trigonal BaCrPO6 (P312) by PBEsol+DMFT -> calculated electronic band gap 0.00 eV
SnTeS4 (P-1), P-1 order with 50% unlike pairs by PBE0 -> calculated electronic band gap 2.40 eV